| Compound | Symmetry | System | Functional | Remark | Volume [Å³ per atom] |
|---|---|---|---|---|---|
| Hg4S3Te | No. 31 | - | HSE06 | - | 28.1 |
| CsRbAu2O4 | No. 38 | at 3 gigapascals | optPBE-vdW | doubtful: it relaxed to a cell whose proportions differ from the given one's by over 8% | 20.2 |
| VW | No. 227 | - | r2SCAN | - | 14.6 |
| Hg2GeSiBi4 | No. 82 | - | LDA | - | 32.8 |
| F | R-3m | at 4.5 GPa | BLYP+D3 | - | 11.7 |
| Cd3Hg2S4Te | No. 44 | at 4 gigapascals | PBEsol | - | 25.0 |
| Sn7Si | R3m | - | PBEsol | - | 32.9 |
| CdHgZnSe3 | No. 44 | - | WC | - | 26.4 |